Simulation summary

Li7NbO6 (R3), +1% biaxial strain in the (10-10) plane by HSE06@PBE -> calculated minimum direct band gap 6.076 eV
barium dicarbide (I4/mmm), on the lattice of SrC2 by HSE06@PBE -> calculated minimum direct band gap 2.370 eV
Ge3Si3N8 (Pm) by LDA -> calculated minimum direct band gap 3.682 eV
ordered AgInSe0.5S1.5 (C2) by AM05 -> calculated minimum direct band gap 0.247 eV